## hafnium disilicide (Cmcm, orthorhombic), suspended 1.48 nm diameter [100]-oriented nanowire, 39 atoms per repeat, as Hf13Si26
RPBE on rescaled r²SCAN geometries results
remark: partly reconstructed from the ideal cut
density of states at the Fermi level: 0.382 states/(eV atom)

## titanium (P63/mmc, hexagonal), suspended 0.44 nm diameter [0001]-oriented nanowire, 4 atoms per repeat
RPBE on rescaled r²SCAN geometries results
remark: a lower magnetic state may have been missed; another spin state competes
density of states at the Fermi level: 0.843 states/(eV atom)

## Rh (Fm-3m), randomly placed Ti atoms on Rh sites, 12.0 per 100 lattice sites
LDA on PBEsol geometries results
density of states at the Fermi level: 1.1 states/(eV atom)

## Nb (Im-3m), free-standing 1.17 nm thick (110) film, 5 atomic layers, with 6.4 O atoms/nm² adsorbed in an ordered layer on the top face
PBEsol on rescaled r²SCAN geometries results
density of states at the Fermi level (per atom of the conductor): 1.31 states/(eV atom)

## ScAl (Pm-3m, cubic), free-standing (110) slab, 1.43 nm thick,, 6 atomic layers
PBEsol on rescaled r²SCAN geometries results
density of states at the Fermi level: 0.432 states/(eV atom)

## Cu (Fm-3m), randomly placed Ru atoms on Cu sites, 5.8 per 100 lattice sites
r²SCAN on PBEsol geometries results
density of states at the Fermi level: 0.36 states/(eV atom)

## OsAl (Pm-3m), free-standing 1.21 nm diameter [110] nanowire, 36 atoms per repeat, as Al18Os18
PBEsol on rescaled r²SCAN geometries results
remark: functionals differ widely on its moments
density of states at the Fermi level: 0.925 states/(eV atom)

## zirconium trialuminide (I4/mmm, tetragonal), suspended 0.56 nm diameter [110]-oriented nanowire, D023 structure, 8 atoms per repeat, as Al6Zr2
PBEsol on rescaled r²SCAN geometries results
remark: partly reconstructed from the ideal cut
density of states at the Fermi level: 0.940 states/(eV atom)

## Ni2Al3 (P-3m1, trigonal), free-standing (11-20) slab, 0.4 nm thick,, 2 atomic layers
PBEsol on rescaled r²SCAN geometries results
density of states at the Fermi level: 0.855 states/(eV atom)